DFT results

With HSE06 on r2SCAN geometries, we obtain for an O atom (bonded to 1 In, 1 Ga and 2 Zn; 3.06 Å from the defect) at an O vacancy holding one H (charge +1; as H on metal; the missing O was bonded to 1 In and 2 Zn; nearest metals Zn at 1.8 Å, In at 2.2 Å, Zn at 2.3 Å, In at 2.8 Å and Ga at 3.1 Å) in a-InGaZnO₄ (cooling rate 270 K/ps) (remark: such values missed their lab check; a learned potential made the glass; includes a lasting rearrangement of the glass) a ¹⁷O quadrupolar coupling constant C_Q of 2.28 MHz.